In2SiF6 [Fm-3m, No. 225] by r2SCAN with spin-orbit coupling -> r2SCAN+SOC band gap 3.96 eV
intermetallic K3YBi2 [P63mc, No. 186] by r2SCAN with spin-orbit coupling -> r2SCAN+SOC band gap 0.64 eV
SnGeTe2 [Cm] by r2SCAN with spin-orbit coupling -> r2SCAN+SOC band gap 0.40 eV
chalcopyrite copper gallium telluride [I-42d, No. 122] by r2SCAN with spin-orbit coupling -> r2SCAN+SOC band gap 0.61 eV; vs experimental value: band gap = 1.24 eV (chalcopyrite, direct)